DFT results

Formula  Space group  Functional  Band gap at 300 K, with r2SCAN's phonons [eV]
AcClS  F-43m, cubic  HSE06's gap, shifted by Allen-Heine-Cardona theory (r2SCAN) and a learned potential's expansion (of a structure that only it relaxed)  4.25
vaterite-type yttrium borate  C2/c, monoclinic  HSE06's gap, shifted by Allen-Heine-Cardona theory (r2SCAN) and a learned potential's expansion (of a structure that only it relaxed)  6.33